DFT results

Within r²SCANh, Si2ON2 (space group Cmc21) is found to have a shear modulus (isotropic average) of 104 GPa, an isotropic Young's modulus of 250 GPa, an isotropic transverse contraction ratio of 0.202, a C11 of 333 GPa, a C12 of 82.7 GPa and a C13 of 54.2 GPa. In the lab, it shows a shear modulus of 100 GPa (ceramic, 99.6% dense), a Young's modulus of 220 GPa (ceramic, hot-pressed) and a Poisson's ratio of 0.2 (ceramic, extrapolated to zero porosity, MgO additive, ultrasonic phase comparison).